Computed values

Ga3InN4 (space group P3m1) | GFN1-xTB (tight binding) | atomic volume 14 Å³ per atom
gallium phosphide (space group P6_3mc), in the InP lattice | GGA-PBE | average distance from each atom to its closest neighbor 2.576 Å | mean distance d_avg of the 4 nearest atoms from the Ga site 2.580 Å
HfTaMoSi6 (space group P2) | GGA-PBEsol | shortest bond length from Hf to its first coordination sphere 2.633 Å | longest Hf–neighbour distance in the first coordination sphere 2.828 Å
zirconium monosilicide (space group Cmmm), initialized in orthorhombic Pmm2 | DFT-LDA (remark: doubtful: it includes the strain energy of another functional's geometry) | total-energy difference E − E_Cmmm -0.43 meV atom⁻¹
SnGeSi4N8 (space group R3m) | PET-MAD-S 1.6 (machine-learned potential) (remark: without LO-TO splitting) | maximum zone-center phonon frequency (no LO-TO splitting) 922 cm^-1
WPt (space group P4/mmm) | GGA-PBEsol | atomic volume 15 Å³ per atom
WSe2, sheet | GGA-PBE | electron affinity 3.5 eV
Ga3P2As (space group P3m1) | GW (G0W0@PBE) | theoretical Eg^dir 1.807 eV